Relaxed structures from a DFT study of Be on Si's site next to P on Si's site in SiC (P63mc)

They can include metastable forms and reference structures, such as a clean host or a free molecule. Learned potentials proposed many of the starting structures, and made any amorphous part.

A periodic cell (BeC200PSi198, net moment 1 μB), relaxed in r2SCAN:
400
Lattice="15.3893 0 0 -7.6947 13.3275 0 0 0 20.1545" pbc="T T T"
Si 0 0 0
Si 3.077 -0.001 -0.001
Si 6.155 0 0
Si 9.233 0 0
Si 12.311 0 0.001
Si -1.539 2.666 0
Si 1.538 2.665 -0.002
Si 4.617 2.665 -0.001
Si 7.694 2.666 0
Si 10.772 2.666 0.001
Si -3.078 5.332 0
Si -0.001 5.332 0
Si 3.078 5.331 0
Si 6.156 5.331 0.001
Si 9.233 5.332 0.001
Si -4.617 7.998 0.001
Si -1.54 7.997 0
Si 1.538 7.997 0.001
Si 4.617 7.997 0.001
Si 7.695 7.997 0.001
Si -6.156 10.662 0.001
Si -3.079 10.662 0.001
Si -0.001 10.662 0
Si 3.077 10.662 0.001
Si 6.156 10.662 0.001
C -0.001 0 1.888
C 3.077 -0.001 1.887
C 6.156 0 1.888
C 9.233 0 1.889
C 12.311 0 1.889
C -1.54 2.666 1.889
C 1.537 2.666 1.887
C 4.618 2.666 1.887
C 7.694 2.666 1.89
C 10.772 2.666 1.889
C -3.078 5.332 1.889
C -0.001 5.332 1.889
C 3.077 5.331 1.889
C 6.155 5.331 1.89
C 9.233 5.332 1.89
C -4.617 7.998 1.889
C -1.54 7.997 1.888
C 1.538 7.997 1.89
C 4.616 7.997 1.89
C 7.695 7.997 1.889
C -6.156 10.662 1.887
C -3.079 10.662 1.887
C 0 10.663 1.888
C 3.077 10.662 1.89
C 6.155 10.662 1.889
Si -0.001 1.776 2.519
Si 3.077 1.777 2.514
Si 6.156 1.776 2.52
Si 9.233 1.777 2.52
Si 12.311 1.777 2.52
Si -1.54 4.443 2.52
Si 1.538 4.442 2.519
Si 4.617 4.442 2.519
Si 7.695 4.443 2.52
Si 10.772 4.444 2.52
Si -3.079 7.11 2.521
Si -0.002 7.109 2.521
Si 3.077 7.109 2.52
Si 6.156 7.109 2.521
Si 9.234 7.111 2.522
Si -4.618 9.776 2.527
Si -1.54 9.775 2.522
Si 1.537 9.775 2.521
Si 4.617 9.775 2.521
Si 7.696 9.775 2.525
Si -6.157 12.436 2.522
Si -3.078 12.437 2.52
Si -0.001 12.439 2.52
Si 3.077 12.439 2.52
Si 6.156 12.439 2.521
C -0.002 1.777 4.415
C 3.077 1.783 4.407
C 6.156 1.776 4.417
C 9.233 1.777 4.416
C 12.311 1.778 4.415
C -1.54 4.443 4.416
C 1.537 4.443 4.416
C 4.617 4.442 4.416
C 7.695 4.443 4.417
C 10.772 4.444 4.416
C -3.079 7.11 4.417
C -0.002 7.109 4.418
C 3.077 7.108 4.416
C 6.156 7.109 4.416
C 9.235 7.11 4.418
C -4.618 9.776 4.416
C -1.541 9.776 4.411
C 1.537 9.775 4.418
C 4.616 9.775 4.417
C 7.696 9.777 4.414
C -6.158 12.438 4.412
C -3.077 12.438 4.411
C -0.001 12.439 4.417
C 3.077 12.439 4.416
C 6.155 12.44 4.415
Si 9.233 0 5.038
Si 12.312 0 5.038
Si -1.54 2.666 5.038
Si 1.537 2.663 5.037
Si 4.616 2.663 5.037
Si 7.695 2.665 5.039
Si 10.772 2.666 5.038
Si -3.079 5.334 5.038
Si -0.002 5.332 5.038
Si 3.077 5.33 5.038
Si 6.156 5.333 5.038
Si 9.234 5.335 5.039
Si -4.616 8.006 5.042
Si -1.542 8.004 5.039
Si 1.537 7.997 5.038
Si 4.617 7.998 5.038
Si 7.696 8.004 5.04
Si -0.007 10.661 5.041
Si 3.077 10.662 5.04
Si 6.16 10.662 5.043
Si -7.693 13.326 5.039
Si -4.618 13.315 5.028
Si -1.543 13.324 5.04
Si -6.148 10.666 5.075
Si -3.087 10.665 5.064
C 9.234 0.001 6.928
C 12.309 0.001 6.928
C 15.382 -0.001 6.927
C 3.076 0.123 6.88
C 1.534 2.67 6.928
C 4.619 2.669 6.928
C 7.696 2.664 6.93
C 10.772 2.667 6.928
C 13.847 2.666 6.928
C -3.08 5.334 6.928
C -0.003 5.333 6.929
C 3.077 5.33 6.929
C 6.156 5.332 6.928
C 9.236 5.334 6.93
C -4.614 8.006 6.935
C -1.543 8 6.936
C 1.538 7.997 6.929
C 4.616 7.997 6.928
C 7.695 7.999 6.929
C -6.158 10.676 6.932
C -3.076 10.672 6.918
C -0.002 10.667 6.938
C 3.076 10.664 6.93
C 6.152 10.667 6.932
C -1.535 13.321 6.934
Si -3.085 8.932 7.536
Si -1.579 11.532 7.538
Si 1.526 0.873 7.562
Si 4.627 0.874 7.565
Si 7.695 0.883 7.556
Si 10.772 0.889 7.557
Si 13.849 0.886 7.557
Si -0.007 3.554 7.559
Si 3.076 3.55 7.558
Si 6.161 3.555 7.56
Si 9.235 3.556 7.557
Si 12.31 3.556 7.557
Si -1.545 6.225 7.556
Si 1.538 6.22 7.557
Si 4.617 6.221 7.557
Si 7.698 6.225 7.558
Si 10.774 6.231 7.555
Si -0.001 8.888 7.555
Si 3.078 8.886 7.556
Si 6.158 8.89 7.555
Si 9.239 8.921 7.551
Be -4.601 11.358 7.619
Si 7.723 11.54 7.551
Si 1.535 11.551 7.555
Si 4.619 11.55 7.556
C 1.544 0.872 9.454
C 4.618 0.888 9.456
C 7.689 0.876 9.454
C 10.771 0.888 9.454
C 13.851 0.887 9.454
C -0.001 3.553 9.455
C 3.077 3.551 9.454
C 6.156 3.553 9.455
C 9.234 3.555 9.454
C 12.311 3.557 9.454
C -1.547 6.233 9.454
C 1.538 6.219 9.454
C 4.616 6.219 9.454
C 7.695 6.221 9.454
C 10.78 6.233 9.453
C 0.001 8.884 9.455
C 3.077 8.886 9.454
C 6.156 8.886 9.453
C 9.232 8.886 9.454
C -3.079 8.951 9.476
C -4.558 11.511 9.487
C -1.595 11.519 9.477
C 1.524 11.551 9.454
C 4.617 11.551 9.455
C 7.71 11.55 9.455
Si 6.145 0.005 10.084
Si 9.233 -0.001 10.078
Si 12.312 0 10.076
Si 1.541 2.657 10.075
Si 4.616 2.666 10.077
Si 7.693 2.663 10.077
Si 10.773 2.666 10.077
Si 13.849 2.664 10.077
Si -3.079 5.333 10.078
Si -0.001 5.333 10.076
Si 3.078 5.329 10.076
Si 6.156 5.332 10.076
Si 9.234 5.336 10.076
Si -1.531 8.006 10.083
Si 1.543 7.995 10.077
Si 4.618 7.998 10.075
Si 7.694 7.999 10.074
Si 10.758 8.007 10.08
Si -6.136 10.662 10.07
P -3.103 10.678 10.072
Si -0.002 10.65 10.084
Si 3.076 10.662 10.076
Si 6.164 10.663 10.074
Si -4.606 13.303 10.064
Si 7.696 13.321 10.076
C -3.071 10.658 11.91
C -0.001 0 11.966
C 3.077 0.003 11.962
C 6.157 0 11.967
C 9.234 0 11.967
C 12.311 0 11.967
C -1.54 2.665 11.966
C 1.538 2.664 11.965
C 4.617 2.665 11.966
C 7.695 2.665 11.966
C 10.773 2.666 11.966
C -3.078 5.331 11.966
C -0.001 5.331 11.965
C 3.078 5.33 11.966
C 6.156 5.331 11.966
C 9.234 5.332 11.965
C -4.617 7.996 11.965
C -1.538 7.995 11.967
C 1.539 7.996 11.966
C 4.617 7.996 11.966
C 7.694 7.996 11.966
C 0.002 10.662 11.967
C 3.077 10.662 11.966
C 6.156 10.662 11.966
C 9.229 10.66 11.967
Si -0.001 1.776 12.596
Si 3.077 1.777 12.595
Si 6.156 1.781 12.598
Si 9.234 1.777 12.597
Si 12.311 1.777 12.597
Si -1.539 4.441 12.597
Si 1.539 4.441 12.595
Si 4.617 4.443 12.597
Si 7.695 4.443 12.596
Si 10.772 4.442 12.597
Si -3.079 7.106 12.597
Si 0.004 7.105 12.598
Si 3.079 7.107 12.597
Si 6.155 7.108 12.596
Si 9.23 7.107 12.597
Si -4.631 9.769 12.588
Si -1.526 9.766 12.591
Si 1.544 9.772 12.598
Si 4.618 9.774 12.595
Si 7.692 9.773 12.597
Si -6.157 12.439 12.594
Si 0.003 12.44 12.598
Si 3.079 12.439 12.597
Si 6.156 12.439 12.597
Si -3.081 12.453 12.588
C 0 1.777 14.492
C 3.078 1.777 14.491
C 6.155 1.776 14.492
C 9.234 1.777 14.492
C 12.311 1.777 14.493
C -1.539 4.442 14.492
C 1.539 4.442 14.491
C 4.617 4.442 14.492
C 7.695 4.443 14.491
C 10.772 4.443 14.492
C -3.078 7.107 14.491
C 0 7.108 14.492
C 3.078 7.108 14.492
C 6.156 7.108 14.492
C 9.234 7.109 14.492
C -4.611 9.777 14.481
C -1.543 9.776 14.483
C 1.539 9.773 14.492
C 4.616 9.773 14.492
C 7.694 9.773 14.493
C -6.156 12.44 14.49
C -3.078 12.432 14.481
C 0.001 12.439 14.491
C 3.078 12.439 14.492
C 6.155 12.439 14.492
Si -0.001 0 15.115
Si 3.076 -0.001 15.112
Si 6.156 -0.001 15.113
Si 9.235 0.001 15.116
Si 12.312 0 15.116
Si -1.539 2.665 15.116
Si 1.539 2.665 15.115
Si 4.616 2.666 15.116
Si 7.695 2.666 15.116
Si 10.773 2.665 15.116
Si -3.078 5.33 15.116
Si 0 5.33 15.116
Si 3.078 5.331 15.116
Si 6.155 5.331 15.116
Si 9.233 5.331 15.116
Si -4.616 7.996 15.113
Si -1.54 7.995 15.114
Si 1.54 7.996 15.117
Si 4.617 7.997 15.116
Si 7.694 7.997 15.116
Si -6.156 10.663 15.112
Si -3.078 10.662 15.115
Si 0.001 10.663 15.114
Si 3.079 10.662 15.116
Si 6.155 10.662 15.116
C 0 0 17.004
C 3.079 -0.001 17.001
C 6.154 -0.001 17.001
C 9.233 0 17.004
C 12.311 0 17.005
C -1.539 2.666 17.005
C 1.539 2.666 17.004
C 4.617 2.666 17.004
C 7.694 2.666 17.004
C 10.772 2.666 17.005
C -3.078 5.332 17.004
C 0 5.331 17.004
C 3.078 5.331 17.004
C 6.156 5.331 17.004
C 9.233 5.331 17.004
C -4.617 7.998 17.001
C -1.539 7.998 17.002
C 1.539 7.996 17.005
C 4.617 7.997 17.005
C 7.694 7.996 17.005
C -6.155 10.661 17.001
C -3.078 10.662 17.001
C -0.001 10.661 17.002
C 3.078 10.662 17.005
C 6.155 10.662 17.005
Si 1.539 0.888 17.634
Si 4.616 0.888 17.634
Si 7.694 0.889 17.635
Si 10.772 0.889 17.636
Si 13.85 0.888 17.636
Si 0 3.554 17.636
Si 3.078 3.554 17.636
Si 6.156 3.554 17.636
Si 9.233 3.554 17.636
Si 12.311 3.554 17.636
Si -1.539 6.22 17.635
Si 1.539 6.219 17.636
Si 4.617 6.22 17.636
Si 7.694 6.22 17.636
Si 10.772 6.22 17.635
Si -3.078 8.885 17.635
Si 0 8.885 17.635
Si 3.078 8.885 17.636
Si 6.155 8.885 17.637
Si 9.233 8.885 17.635
Si -4.617 11.55 17.634
Si -1.539 11.55 17.635
Si 1.539 11.55 17.635
Si 4.617 11.551 17.636
Si 7.695 11.55 17.635
C 1.539 0.888 19.529
C 4.617 0.888 19.529
C 7.694 0.889 19.53
C 10.772 0.889 19.531
C 13.85 0.889 19.531
C -0.001 3.555 19.53
C 3.078 3.554 19.53
C 6.156 3.554 19.53
C 9.233 3.555 19.531
C 12.311 3.555 19.531
C -1.539 6.22 19.53
C 1.539 6.22 19.531
C 4.616 6.22 19.531
C 7.694 6.22 19.531
C 10.772 6.221 19.53
C -3.078 8.885 19.529
C 0 8.885 19.53
C 3.077 8.885 19.531
C 6.155 8.885 19.531
C 9.233 8.885 19.53
C -4.617 11.55 19.528
C -1.539 11.55 19.529
C 1.538 11.551 19.53
C 4.616 11.551 19.531
C 7.695 11.55 19.529

A periodic cell (BeC200PSi198, charge -1), relaxed in r2SCAN:
400
Lattice="15.3893 0 0 -7.6947 13.3275 0 0 0 20.1545" pbc="T T T"
Si 0.001 -0.001 0.004
Si 3.077 -0.001 0.006
Si 6.154 0 0.004
Si 9.232 0 0.001
Si 12.312 0 0.002
Si -1.539 2.665 0.002
Si 1.539 2.665 0.003
Si 4.616 2.665 0.003
Si 7.694 2.665 0.002
Si 10.772 2.666 0.002
Si -3.078 5.332 0.001
Si -0.001 5.331 0.002
Si 3.078 5.331 0.002
Si 6.156 5.331 0.002
Si 9.233 5.332 0.002
Si -4.617 7.998 0.004
Si -1.54 7.997 0.002
Si 1.538 7.997 0.002
Si 4.617 7.997 0.002
Si 7.695 7.997 0.003
Si -6.155 10.663 0.006
Si -3.079 10.663 0.005
Si -0.001 10.663 0.002
Si 3.077 10.663 0.002
Si 6.156 10.663 0.003
C 0.001 -0.001 1.89
C 3.077 0 1.889
C 6.154 0 1.889
C 9.233 0 1.889
C 12.311 0 1.889
C -1.539 2.666 1.889
C 1.538 2.666 1.888
C 4.617 2.665 1.888
C 7.694 2.665 1.89
C 10.772 2.666 1.889
C -3.078 5.332 1.889
C -0.001 5.332 1.889
C 3.077 5.331 1.889
C 6.155 5.331 1.889
C 9.233 5.332 1.89
C -4.617 7.998 1.889
C -1.54 7.997 1.887
C 1.538 7.997 1.89
C 4.616 7.997 1.889
C 7.695 7.997 1.888
C -6.156 10.663 1.889
C -3.079 10.663 1.889
C -0.001 10.663 1.887
C 3.077 10.662 1.889
C 6.155 10.663 1.888
Si 0.001 1.775 2.524
Si 3.077 1.774 2.529
Si 6.154 1.775 2.525
Si 9.233 1.777 2.522
Si 12.312 1.777 2.522
Si -1.539 4.443 2.522
Si 1.538 4.441 2.523
Si 4.616 4.441 2.523
Si 7.694 4.443 2.522
Si 10.772 4.444 2.522
Si -3.079 7.111 2.523
Si -0.003 7.109 2.523
Si 3.077 7.108 2.522
Si 6.157 7.109 2.523
Si 9.234 7.111 2.525
Si -4.618 9.777 2.533
Si -1.541 9.775 2.525
Si 1.536 9.775 2.523
Si 4.618 9.775 2.523
Si 7.697 9.775 2.529
Si -6.153 12.437 2.536
Si -3.082 12.438 2.533
Si -0.003 12.439 2.523
Si 3.078 12.439 2.522
Si 6.158 12.439 2.524
C 0 1.777 4.416
C 3.077 1.776 4.412
C 6.155 1.776 4.418
C 9.233 1.777 4.416
C 12.311 1.777 4.415
C -1.54 4.443 4.416
C 1.537 4.443 4.416
C 4.617 4.443 4.416
C 7.695 4.443 4.417
C 10.772 4.443 4.416
C -3.079 7.109 4.417
C -0.002 7.109 4.418
C 3.077 7.109 4.416
C 6.155 7.108 4.416
C 9.234 7.109 4.418
C -4.618 9.775 4.417
C -1.54 9.774 4.409
C 1.537 9.775 4.418
C 4.616 9.775 4.416
C 7.695 9.775 4.412
C -6.154 12.438 4.42
C -3.08 12.439 4.417
C -0.001 12.439 4.417
C 3.077 12.44 4.416
C 6.156 12.439 4.416
Si 9.231 -0.001 5.039
Si -1.536 2.664 5.04
Si 1.543 2.661 5.044
Si 4.611 2.661 5.044
Si 7.691 2.664 5.04
Si 10.772 2.666 5.038
Si -3.078 5.334 5.039
Si -0.001 5.331 5.04
Si 3.077 5.33 5.039
Si 6.154 5.332 5.04
Si 9.233 5.335 5.04
Si -4.617 8.008 5.045
Si -1.543 8.005 5.043
Si 1.537 7.998 5.039
Si 4.617 7.998 5.039
Si 7.695 8.004 5.044
Si -0.009 10.661 5.043
Si 3.077 10.662 5.04
Si 6.162 10.661 5.044
Si -7.686 13.323 5.046
Si -1.549 13.322 5.045
Si 4.62 13.326 5.04
Si -6.149 10.667 5.09
Si -3.086 10.667 5.076
Si -4.617 13.319 5.09
C 0.002 -0.001 6.928
C 3.079 0.008 6.933
C 9.233 0.001 6.928
C 12.311 0.001 6.928
C -1.54 2.665 6.928
C 1.533 2.667 6.932
C 4.622 2.668 6.931
C 7.695 2.664 6.93
C 10.772 2.666 6.928
C -3.079 5.331 6.928
C -0.004 5.332 6.931
C 3.077 5.332 6.928
C 6.157 5.331 6.929
C 9.235 5.332 6.93
C -4.615 8.001 6.935
C -1.545 7.995 6.938
C 1.537 7.998 6.929
C 4.616 7.997 6.928
C 7.695 7.991 6.931
C -3.072 10.659 6.916
C -0.002 10.668 6.938
C 3.075 10.665 6.931
C 6.152 10.666 6.932
C 9.227 10.657 6.933
C -1.542 13.324 6.935
Si 1.573 0.859 7.542
Si 4.581 0.864 7.543
Si -3.088 8.941 7.529
Si 9.237 8.928 7.543
Be -4.606 11.544 7.532
Si -1.592 11.531 7.529
Si 7.737 11.536 7.542
Si 7.684 0.881 7.553
Si 10.773 0.887 7.555
Si 13.861 0.882 7.554
Si 3.077 3.547 7.552
Si 0.003 3.551 7.554
Si 6.151 3.552 7.554
Si 9.233 3.555 7.555
Si 12.313 3.554 7.555
Si -1.542 6.226 7.553
Si 1.537 6.219 7.554
Si 4.617 6.22 7.555
Si 7.694 6.225 7.554
Si 10.773 6.232 7.553
Si -0.006 8.889 7.552
Si 3.077 8.887 7.554
Si 6.161 8.89 7.552
Si 4.621 11.55 7.554
Si 1.532 11.55 7.553
C 1.548 0.873 9.451
C 4.616 0.89 9.452
C 7.688 0.876 9.453
C 10.771 0.888 9.454
C 13.853 0.887 9.453
C 0 3.553 9.454
C 3.077 3.553 9.452
C 6.155 3.554 9.454
C 9.234 3.554 9.454
C 12.311 3.556 9.454
C -1.547 6.233 9.454
C 1.538 6.22 9.453
C 4.616 6.22 9.453
C 7.695 6.22 9.454
C 10.78 6.232 9.453
C 0 8.885 9.454
C 3.077 8.886 9.453
C 6.156 8.886 9.452
C 9.232 8.885 9.452
C -3.081 8.952 9.474
C -4.558 11.517 9.504
C -1.598 11.52 9.474
C 1.523 11.551 9.454
C 4.617 11.551 9.454
C 7.713 11.55 9.451
Si 6.137 0.007 10.074
Si 9.231 0 10.074
Si 12.315 0 10.073
Si -1.537 2.663 10.073
Si 1.543 2.652 10.069
Si 4.614 2.661 10.07
Si 7.69 2.663 10.072
Si 10.773 2.665 10.074
Si -3.079 5.334 10.074
Si -0.002 5.332 10.073
Si 3.078 5.328 10.072
Si 6.157 5.331 10.073
Si 9.234 5.336 10.072
Si -1.535 8.008 10.079
Si 1.541 7.995 10.074
Si 4.619 7.998 10.072
Si 7.697 8.001 10.07
Si 10.757 8.01 10.074
Si -6.125 10.664 10.059
P -3.114 10.683 10.063
Si -0.008 10.653 10.079
Si 3.076 10.663 10.073
Si 6.17 10.665 10.069
Si -7.685 13.322 10.067
Si -4.603 13.3 10.059
C -3.069 10.657 11.911
C 0.001 0 11.964
C 3.077 0.006 11.966
C 6.156 0 11.964
C 9.233 0 11.966
C 12.312 0 11.965
C -1.539 2.665 11.965
C 1.539 2.665 11.964
C 4.616 2.667 11.965
C 7.695 2.665 11.965
C 10.773 2.665 11.966
C -3.078 5.331 11.966
C -0.001 5.331 11.965
C 3.077 5.331 11.965
C 6.155 5.331 11.965
C 9.234 5.332 11.965
C -4.617 7.996 11.964
C -1.538 7.995 11.966
C 1.539 7.996 11.965
C 4.617 7.997 11.965
C 7.693 7.996 11.965
C 0.001 10.662 11.966
C 3.077 10.663 11.965
C 6.156 10.662 11.964
C 9.228 10.659 11.966
Si 0.001 1.775 12.593
Si 3.077 1.777 12.594
Si 6.154 1.78 12.594
Si 9.234 1.778 12.595
Si 12.312 1.777 12.594
Si -1.539 4.441 12.594
Si 1.539 4.44 12.592
Si 4.617 4.442 12.594
Si 7.694 4.443 12.593
Si 10.772 4.442 12.595
Si -3.079 7.107 12.594
Si 0.003 7.105 12.595
Si 3.079 7.107 12.594
Si 6.156 7.109 12.594
Si 9.23 7.108 12.594
Si -4.631 9.771 12.584
Si -1.529 9.768 12.589
Si 1.543 9.773 12.595
Si 4.619 9.775 12.592
Si 7.694 9.774 12.594
Si -6.155 12.438 12.59
Si 0 12.441 12.594
Si 3.079 12.44 12.594
Si 6.158 12.439 12.593
Si -3.083 12.452 12.584
C 0 1.777 14.491
C 3.078 1.778 14.493
C 6.155 1.777 14.491
C 9.233 1.777 14.491
C 12.311 1.777 14.492
C -1.539 4.442 14.491
C 1.539 4.443 14.491
C 4.617 4.443 14.492
C 7.695 4.443 14.491
C 10.772 4.443 14.491
C -3.078 7.108 14.49
C 0 7.108 14.491
C 3.078 7.108 14.491
C 6.155 7.108 14.492
C 9.234 7.109 14.491
C -4.611 9.777 14.481
C -1.543 9.776 14.483
C 1.538 9.774 14.491
C 4.617 9.774 14.491
C 7.694 9.773 14.493
C -6.157 12.44 14.49
C -3.078 12.432 14.481
C 0 12.439 14.49
C 3.078 12.439 14.491
C 6.156 12.439 14.491
Si 0 0 15.114
Si 3.076 0 15.11
Si 6.156 -0.001 15.111
Si 9.234 0.001 15.115
Si 12.312 0 15.115
Si -1.538 2.665 15.115
Si 1.539 2.665 15.115
Si 4.616 2.666 15.115
Si 7.694 2.666 15.115
Si 10.773 2.665 15.115
Si -3.078 5.33 15.115
Si 0 5.33 15.115
Si 3.078 5.331 15.114
Si 6.155 5.331 15.114
Si 9.233 5.331 15.115
Si -4.616 7.997 15.111
Si -1.54 7.996 15.112
Si 1.539 7.996 15.115
Si 4.617 7.997 15.114
Si 7.694 7.997 15.115
Si -6.156 10.664 15.11
Si -3.078 10.662 15.114
Si 0 10.663 15.112
Si 3.079 10.662 15.115
Si 6.156 10.662 15.115
C 0 0 17.004
C 3.079 -0.001 17.001
C 6.154 -0.001 17.001
C 9.233 0 17.003
C 12.311 0 17.004
C -1.539 2.666 17.004
C 1.539 2.666 17.004
C 4.617 2.666 17.004
C 7.694 2.666 17.004
C 10.772 2.666 17.004
C -3.078 5.332 17.003
C 0 5.331 17.004
C 3.078 5.331 17.004
C 6.156 5.331 17.004
C 9.233 5.331 17.004
C -4.617 7.998 17.001
C -1.539 7.998 17.001
C 1.539 7.997 17.004
C 4.617 7.997 17.004
C 7.694 7.996 17.004
C -6.155 10.661 17.001
C -3.078 10.662 17.001
C -0.001 10.662 17.001
C 3.078 10.662 17.004
C 6.155 10.662 17.004
Si 1.539 0.888 17.636
Si 4.616 0.888 17.636
Si 7.693 0.888 17.635
Si 10.772 0.889 17.636
Si 13.851 0.888 17.637
Si 0 3.554 17.636
Si 3.078 3.554 17.637
Si 6.155 3.554 17.636
Si 9.233 3.554 17.636
Si 12.311 3.554 17.636
Si -1.539 6.22 17.635
Si 1.539 6.22 17.636
Si 4.617 6.22 17.636
Si 7.694 6.22 17.636
Si 10.772 6.221 17.635
Si -3.079 8.886 17.636
Si 0 8.885 17.635
Si 3.078 8.885 17.636
Si 6.156 8.885 17.637
Si 9.233 8.886 17.636
Si -4.617 11.551 17.636
Si -1.54 11.551 17.636
Si 1.539 11.551 17.635
Si 4.617 11.551 17.636
Si 7.695 11.55 17.636
C 1.539 0.888 19.53
C 4.616 0.888 19.53
C 7.693 0.888 19.53
C 10.772 0.889 19.531
C 13.851 0.888 19.531
C 0 3.554 19.531
C 3.078 3.554 19.531
C 6.155 3.554 19.531
C 9.233 3.554 19.531
C 12.311 3.554 19.531
C -1.539 6.22 19.529
C 1.539 6.22 19.531
C 4.616 6.22 19.531
C 7.694 6.22 19.531
C 10.772 6.221 19.53
C -3.078 8.886 19.529
C -0.001 8.885 19.53
C 3.077 8.885 19.531
C 6.155 8.885 19.531
C 9.233 8.886 19.53
C -4.617 11.551 19.529
C -1.54 11.551 19.529
C 1.538 11.551 19.529
C 4.616 11.551 19.531
C 7.695 11.55 19.53
